We ran DFT-PBEsol on Sn_5 cluster on Si(111):H with each top-layer Si atom bonded to one H (lowest-energy isomer identified, without surface reaction) (remark: the same calculation in r2SCAN+rVV10 missed its lab check; includes a change of depth between the clusters; rests on an intact structure that is metastable against reacting with the surface) and found that its energy to split into adsorbed clusters of 3 and 2 atoms is 3.06 eV.